Simulation summary

formula, system, theory, remark, C_Q(¹⁷O) [MHz]
non-crystalline InGaZnO4 formed by cooling at 3 kelvin per picosecond, "O atom (bonded to 1 In, 1 Ga and 2 Zn; 3.06 Å from the defect) at interstitial H (charge +1; as a hydroxyl; nearest metals Ga at 2.5 Å, In at 2.7 Å, Ga at 2.9 Å, In at 3.1 Å and Zn at 3.1 Å)", LAK on r2SCAN geometries, such values missed their lab check; a learned potential made the glass, -2.31
a-InGaZnO (In:Ga:Zn = 3:2:1), "O atom (bonded to 3 In; 2.95 Å from the defect) at an O vacancy with one H 2.8 Å away (charge -1; as H on metal; the missing O was bonded to 4 In; the metals nearest to the vacant site are In at 1.7 Å, In at 2.0 Å, In at 2.2 Å, In at 2.4 Å and Ga at 3.4 Å)", LAK on r2SCAN geometries, "such values missed their lab check; a learned potential made the glass; it may ionize in a larger cell; metals trap two of the electrons, and in HSE06 such forms are almost never as stable as charge +1", 5.41